crystal  symmetry  theory  formation energy of a 5 nm particle, from slabs that a learned potential relaxed and DFT didn't [eV per atom]
B2O3  P-6, hexagonal  r²SCAN, with faces that a learned potential relaxed and DFT didn't  -2.404